Calculated properties

r2SCAN predicts that a (110)-oriented surface of CaY2Ru (P4/mmm) (film thickness 4.8 Å) has an electronic density of states near the Fermi level (within about 0.2 eV) of 1.011 states/eV per atom.
PBEsol predicts that PbFCl-type BaHCl has a length of lattice vector a of 4.341 angstrom, a cell length c of 7.067 angstrom, a theoretical density of 4.334 g/cm3, a nearest-neighbor distance averaged over all atoms of 2.807 angstrom and a mean nearest-neighbour (NN) distance of barium for a coordination number of 4 of 2.622 angstrom. When it is measured, a = 4.399, c = 7.188 Å (PbFCl type) and the density is 4.08 g/cm³ (PbClF type, 298 K).
PBEsol predicts that a (110)-oriented surface of Co5Ga4Al (P4/mmm) (film thickness 8.0 Å) has a WF of 4.96 eV.
PBEsol gives Ga4AlP4As (I-4m2) a bulk modulus K of 82 GPa.
HSE06 gives Rh2In2Sn (P-3m1) a calculated bandgap energy of 0.00 eV.
r2SCAN gives Ag4In4Te7Se (P1) a mean nearest-neighbour (NN) distance of selenium for a coordination number of 4 of 2.663 angstrom.
r²SCAN+rVV10 predicts that a neutral Se vacancy (next to 2 Co and 2 Ti) in TiCo2Se3 (P21/m) (24-atom cell) has an average displacement of first-nearest-neighbor atoms away from the defect site of 0.033 angstrom and a displacement d_max of the most displaced host atom of 0.150 angstrom.
r2SCAN predicts that HfZr4C5 (I4/mmm) has a V/N of 13.0 Å^3/atom.
HSE06 predicts that Sc3Ru2Pt (P4/mmm) has a calculated bandgap energy of 0.00 eV.
r²SCAN+rVV10 predicts that Fe replacing Ge in L21 MnCo2Ge (sublattice concentration 1/8) (remark: doubtful: it includes the strain energy of another functional's geometry) has a ΔE_sub of 0.48 eV.
r²SCAN+D4 predicts that a neutral vacancy on the Cu sublattice (7-fold site) in Ca3Cu7Zn2 (C2/m) (supercell of 36 atoms) has an electronic density of states near the Fermi level (within about 0.4 eV) of 0.443 states/eV per atom.
r²SCAN+D3(BJ) predicts that Pd substituting for Sb (site 2 of 3) in SbTe (P-3m1) (1 in 24) has a ΔE_sub of 0.07 eV.
r2SCAN gives InGa3Al2N6 (Pmm2) a ΔE_f of -0.84 eV atom⁻¹.
PET-OMat-S (machine-learned potential) gives a neutral vacancy on the Mg sublattice in MgScCo4B4 (P4/mmm) (pure-element reservoirs, 40-atom supercell) a formation energy E_f of 2.59 eV.
r2SCAN predicts that Cs2TcFCl5 (I4mm) has a ΔE_f of -1.72 eV atom⁻¹.
PBEsol gives the (100) surface of CaIrCoSi2 (I-4m2) (4.0 Å film) a WF of 4.25 eV.
r2SCAN predicts that a (001)-oriented surface of Sc4In2O (I4/mmm) (film thickness 15.1 Å) has a nearest-neighbor distance averaged over all atoms of 2.484 angstrom, a slab thickness d between the centres of the outermost atoms of 12.33 angstrom and a closest atom–atom distance of 2.164 angstrom.
HSE06 gives a (001)-oriented surface of V11Ir (Immm) (film thickness 12.5 Å) an electronic density of states near the Fermi level (within about 0.2 eV) of 0.788 states/eV per atom.
PBEsol predicts that a (110)-oriented film of NbRhAl2 (ca. 8 Å thick, in the ordered crystal's own setting, outermost Al sites occupied by Co) has a WF of 4.50 eV.
r2SCAN gives a (010)-oriented surface of Rh5Si3 (Pbam) (film thickness 15.2 Å) an electronic density of states near the Fermi level (within about 0.2 eV) of 0.543 states/eV per atom.
r²SCAN+D3(BJ) predicts that a sheet of Ga2SeS (Imm2) (1 layer) has an electron affinity χ of 3.53 eV.
TM gives the (001) surface of Au5Zn2Al2 (C2/m) (10.4 Å film) an electronic density of states near the Fermi level (within about 0.2 eV) of 0.258 states/eV per atom.
rVV10 gives a sheet of NiTa2F12 (P-1) (2 layers) a maximum site-projected spin moment of 1.719 μ_B.
PBEsol gives a (100)-oriented surface of YFeO3 orthoferrite (film thickness 11.1 Å) a nearest-neighbor distance averaged over all atoms of 1.949 angstrom, a slab thickness d between the centres of the outermost atoms of 10.20 angstrom and a closest atom–atom distance of 1.818 angstrom.
HSE06 gives a neutral vacancy on the Mg sublattice in Mg3PdGa2Al3 (P31m) (supercell of 27 atoms) an electronic density of states near the Fermi level (within about 0.4 eV) of 0.297 states/eV per atom.
r²SCAN+D3(BJ)-ATM predicts that InGa4PAs4 (R3m) has a m_h* (harmonic average over directions) of 0.145 m₀.
PBEsol predicts that Si replacing As (site 3 of 4) in Hf2Zr2Ni3As8 (P-4m2) (with 12.5% silicon) has an electronic density of states near the Fermi level (within about 0.4 eV) of 0.494 states/eV per atom.
LDA predicts that a neutral vacancy on the Sb sublattice (4-fold site) in MgLa2Ni4Sb3 (P-4m2) (pure-element reservoirs, 30-atom supercell) (remark: doubtful: it includes the strain energy of another functional's geometry) has a formation energy E_f of 4.20 eV.
HSE06 gives a (001)-oriented surface of NbWMo2C2 (P21) (film thickness 18.2 Å) an electronic density of states near the Fermi level (within about 0.2 eV) of 0.461 states/eV per atom.
HSE06 predicts that Ti2RuNiGe2 (Pmn21) (remark: doubtful: it includes the strain energy of another functional's geometry) has a ΔE_f of -0.70 eV atom⁻¹.
HSE06 gives Cs2InBr3Cl2 (Cm) (remark: doubtful: this method may have relaxed the cell to another structure than the given one) a V/N of 42.5 Å^3/atom.
mBEEF gives Hg substituting for Zn in CaMgZn2Al2 (P-3m1) (1 in 12) (remark: doubtful: it includes the strain energy of another functional's geometry) a ΔE_sub of -0.40 eV.